First-principles data

crystal	space group	case	theory	volume [Å³/atom]
TaRh	Pnma	-	DFT-r2SCAN	15.8
WCoGe	Pnma	-	DFT-r2SCAN	13.2
BaZn<sub>2</sub>Bi<sub>2</sub>	I4/mmm	uniaxial [110] strain of +1%	DFT-PBEsol	27.4
xenon	Fm-3m	under 4 GPa pressure	rev-vdW-DF2	41.4
InGa<sub>6</sub>As<sub>6</sub>Sb	R3m	-	DFT-PBEsol	24.3
TaNb5Co4Ni2	Imm2	-	DFT-PBEsol	13.8
Rh<sub>3</sub>ReAs<sub>4</sub>	Pm	-	MACE-MPA-0 (machine-learned potential)	16.0
MgVBr<sub>6</sub>	R-3	under biaxial strain of -3% in the (0001) plane	DFT-PBEsol	24.3
In<sub>2</sub>Se<sub>3</sub>S<sub>2</sub>	Cm	-	DFT (LDA)	24.5
Y<sub>2</sub>HfTaZn<sub>12</sub>	P-6m2	-	DFT-r2SCAN	16.5
Li<sub>2</sub>MgZrSeS<sub>3</sub>	Pm	-	DFT-r2SCAN	18.7
Ti<sub>3</sub>V<sub>3</sub>CN<sub>5</sub>	P3m1	-	DFT-r2SCAN	9.2